| compound | case | functional | remark | internuclear distance of the carbon-hydrogen bond [angstrom] | C–C bond length [angstrom] | internuclear distance of the carbon-silicon bond [angstrom] | height above the topmost non-hydrogen atom of the adsorbate-free surface [angstrom] |
|---|---|---|---|---|---|---|---|
| a-SiO2 with F coverage of 4.1 nm⁻² | C atom (bonded to 2 H, C and Si) of intact adsorbed (3-aminopropyl)triethoxysilane, coverage 0.69 per nm² | r²SCAN+rVV10 | one small patch, and a learned potential made the glass; the surface is metastable, as it has a lower form | 1.09 | 1.54 | 1.85 | -1.0 |